First-principles data

YC (space group Cmcm) by r2SCAN+rVV10 => mass density 4.67 g/cm3, decomposition energy (negative if stable) 96 meV atom⁻¹, E_coh per atom 6.41 eV per atom, Fermi-level density of states 0.17 per eV per atom
Co1 Mo1 P5 Pd3 (space group P2) by r2SCAN+rVV10 => mass density 6.83 g/cm3, decomposition energy (negative if stable) 153 meV atom⁻¹, E_coh per atom 4.62 eV per atom, Fermi-level density of states 0.30 per eV per atom